Simulation summary

At the level of a mean-field microkinetic model on RPBE//rev-vdW-DF2 (worse than guessing on published processes), thermal ALD of Rh on Rh(100) from [RhCl(PF3)2]2, then Si2H6 (doses: 10 Pa for 2 s then 100 Pa for 10 s, with 5 s purges) (remark: this model missed its lab check; some by-products' volatility is assumed; unlimited, CVD-like growth from an endless supply of gas) shows a net Rh GPC at 400 °C of 39 atoms/nm².